First-principles data

Compound; Space group; System; Theory; Remark; Volume [Å³/atom]
CuO₆Sr₃Ti; C2/c; -; GGA-PBEsol; -; 13.5
MAX-phase CGaV₂; -; +1% equibiaxial strain in (0001); CHGNet 0.3.0 (machine-learned potential); -; 12.2
Pb₄SSb₂; I4/mmm; -; GGA-PBEsol; -; 32.5
Co₂Si₃; P4̄c2; -; GFN1-xTB (tight binding); doubtful: it relaxed to a cell whose proportions differ from the given one's by over 8%; 13.4